Computed values

Compound  Case  Method  Mean bond length ⟨Ni–F⟩ [Å]  Mean nickel–oxygen distance for inner-sphere water ligands [Å]  Number of H-bonds donated by the solute to the outer waters  no. of H-bonds accepted from outer H₂O
[NiF4(H2O)2]⁻(aq)  octahedral, doublet  B3LYP-D4/C-PCM with 12 explicit outer waters  1.841  2.103  4  8